Computed values

rev-vdW-DF2//r2SCAN+rVV10 gives the reaction 1/2 Cl2(g) → Cl(surface) on Rh(100) + 7.0 Cl/nm² (adsorbed on the bare surface) (1.15 nm² cell) (remark: r2SCAN+rVV10 missed its lab check; r2SCAN+rVV10's magnetism here may be an artefact) a cumulative average reaction energy up to this coverage, starting from zero of -2.12 eV and an avg. reaction energy, initial coverage 3.5 nm⁻², final coverage as stated of -1.88 eV. TASK on r2SCAN geometries predicts that heavily doped AlP (F-43m) with 3.12% substitution of P by Si ([Si] = 7.6×10²⁰ cm⁻³) (periodic array of neutral dopants, at the undoped r2SCAN lattice, site symmetry -43m, no spin-orbit coupling) (remark: not checked against measurements; another form is close in energy, and other methods may prefer it; its carriers are neither clearly free nor bound; the valence band edge is ill-defined) has a calculated center of gravity of the majority-spin in-gap impurity band relative to the valence-band maximum of 0.12 eV, a calculated E$_{bottom}$(in-gap impurity band, majority spin) − E$_{V}$ of 0.00 eV, a calculated upper edge of the majority-spin impurity band in the gap, measured from the valence band maximum of 0.22 eV, a fractional occupancy f of the majority-spin impurity band within the gap of 100 %, a Si site-projected character of the majority-spin impurity band (IB) within the bandgap of 17 % and a contribution of the atoms neighboring Si to the majority-spin in-gap impurity band of 11 %. DD-RSH-CAM gives an interstitial Ni atom (Ni$_{\mathrm{i}}$) in rhombohedral LaAlO$_{3}$ (remark: a lower state may be missing; less sure for a partly filled d or f shell; r2SCAN misplaces the host's 4f levels; the host's gap may be too wide; this method missed its lab check) a double donor level (+1/+2) above E$_{v}$ of 3.05 eV and a double donor level (+1/+2) below E$_{c}$ of 3.36 eV. optB88-vdW//rev-vdW-DF2 gives the reaction iPr-amd* → CH3CH(CH3)NC(CH3)NC(CH3)CH3* + H* on Al-terminated NiAl(100) (iPr-amd: N,N'-diisopropylacetamidinate) (remark: not checked against measurements) a ΔE of reaction with adsorbates at infinite separation of -0.20 eV. CCSD(T) with measured sublimation enthalpies and rev-vdW-DF2's formation energy of the solid predicts that the reaction 2 NiCp(NO)(g) + 3 Al(CH3)3(g) + 21/2 H2(g) → Ni2Al3(s) + 2 CpH(g) + 9 CH4(g) + 2 NH3(g) + 2 H2O(g) has a ΔH$_{rxn}$(298 K) of -14.61 eV. HSE06-D3(BJ)//r2SCAN+rVV10 gives the reaction O-Al(iBu)2* + H → O-Al(iBu)* + isobutane (ligand's removal by a hydrogen atom; following O-H* + Al(iBu)3 → O-Al(iBu)2* + isobutane; the grafted Al is bonded to one O and one OH of the surface) on hydroxylated α-cristobalite SiO$_{2}$(101) (single silanols, 4.9 OH/nm²) (1.63 nm² cell) (remark: not checked against measurements; no other adsorption site was searched) a reactant adsorption energy (negative if bound) of 0.04 eV. HSE06 predicts that Mo on Ge's site in Ge4SeS3 [P-1] (an ordered alloy, on the 2i site with 3 S neighbours at a mean 2.44 Å) (remark: a charge may not be stable; less sure for a partly filled d or f shell) has an acceptor level (-1/0) above E$_{v}$ of 1.17 eV, an acceptor level (-1/0) below E$_{c}$ of 0.47 eV, a double acceptor level (-2/-1) above E$_{v}$ of 1.38 eV and a double acceptor level (-2/-1) below E$_{c}$ of 0.26 eV. HSE06 gives Fe on Hf's site in HfSiO4 [I41/amd] (net spin 7 μB at charge +1 and 6 μB at charge 0, in a metastable form at charge +1) (remark: the spin is unsure) a donor level (0/+1) above E$_{v}$ of 0.22 eV and a donor level (0/+1) below E$_{c}$ of 7.02 eV. PBEsol + Landauer transport predicts that zinc at a Σ5 (001) twist boundary in body-centered cubic molybdenum (substituting for Mo, 1.01 solute atoms per nm²) (remark: the same calculation in r2SCAN missed its lab check on pure metals' clean boundaries; may not be converged) has a ΔRA relative to the clean boundary of 0.010 fΩ m², an area-specific resistance of 1.08 fΩ m², a mean reflection coefficient for electrons of 57.9 % and a Landauer conductance per unit area of 0.5352 ×10¹⁵ S/m². optB88-vdW//rev-vdW-DF2 predicts that the reaction Ti(N(CH3)2)3Cp(g) + 2 SiHCl3(g) → TiSi(s) + SiCl4(g) + 4 C2H4(g) + 3 HCN(g) + 2 H2(g) + 2 HCl(g) (remark: this method missed its lab check, putting depositions too far uphill) has an electronic reaction energy ΔE$_{r}$ of 9.65 eV, a reaction Gibbs energy at 200 °C with all gaseous species at partial pressures of 1 bar of 2.39 eV, a reaction Gibbs energy at 300 °C with all gaseous species at partial pressures of 1 bar of 1.07 eV and a reaction Gibbs energy at 400 °C with all gaseous species at partial pressures of 1 bar of -0.23 eV. rev-vdW-DF2 gives atomic H on the Ru(10-11) surface (1.5 H atoms/nm², most stable site) a signed vertical distance of H above the clean slab's top atoms of 0.92 Å, a shortest H–Ru distance of 1.90 Å and a Bader charge of the hydrogen atom of -0.23 e. HSE06 predicts that a Ti monovacancy (V$_{\mathrm{Ti}}$) in anatase (TiO$_{2}$) (net spin 0 μB at charge -2 and 1 μB at charge -3, in a metastable form at charge -2) (remark: one charge is never the lowest (negative U); a lower electronic state was found; one vibration describes it poorly; the host also self-traps holes; such barriers missed their lab check, and real ones can be far lower) has a hole capture barrier E$_{b}$ (classical, CCD, initial charge state q = -3) of 0.61 eV. HSE06 gives the C–Mg complex (C$_{\mathrm{O}}$–Mg$_{\mathrm{Hf}}$) in HfZrO$_{4}$ [Pc] (polar orthorhombic phase, Hf and Zr in alternate (001) planes, charge -1, spin 1/2, on the O site with 2 Hf and 1 Zr at a mean 2.11 Å, about C1 symmetry, nucleus: Zr with 7 O at 2.02 to 2.28 Å and 1 C at 2.54 Å, 2.54 Å from the atom with the most spin) a ⁹¹Zr nuclear quadrupole coupling constant (NQCC) of 23.0 MHz, an EFG asymmetry parameter η of 0.56, a net unpaired spin inside the atomic Voronoi polyhedron of 0.020 electrons and a d-orbital spin population in the atom's PAW sphere of 0.013 electrons. r2SCAN+rVV10 on rescaled r2SCAN geometries predicts that B at a vacancy trap site in cubic Nb [Im-3m] (B next to 11 Nb) (remark: not checked against measurements) has an interstitial B–vacancy binding energy without zero-point correction (positive = attractive) of 1.53 eV and a vacancy trap binding energy for the boron interstitial (attraction positive, r2SCAN ZPVE included) of 1.61 eV. HSE06 gives V_O–N complex near the a-Al$_{2}$O$_{3}$/a-InGa$_{3}$Zn$_{2}$O$_{8}$ interface (0.4 Å into the amorphous Al2O3 from interface 2) (remark: one site in one model; includes a wider rearrangement of the stack; a lower structure may be missing; the defect moves or rebonds away from this site; an unsure charge correction; not checked against measurements) an E$_{b}$(N) at E$_{F}$ = E$_{V}$ of a-InGa$_{3}$Zn$_{2}$O$_{8}$ (vs. free N atom, E$_{b}$ > 0 means bound) of 8.79 eV. r²SCAN gives niobium at the coincidence-lattice interface of copper (111) with the nitrogen-terminated (0001) face of WC-type TaN (one solute atom per 0.66 nm², matched at 4:3 surface cells, rotated by 30°, TaN strained by -0.6% and -0.6%) (remark: not checked against measurements; an idealized interface, with no sites tried inside the TaN; may depend strongly on the coverage; the two sides sheared, so it depends on the coverage; the fracture surfaces are metastable) a ΔE$_{seg}$ (free surface) for a solute moving from a bulk Cu substitutional site onto the Cu fracture surface, negative if bound of -0.04 eV.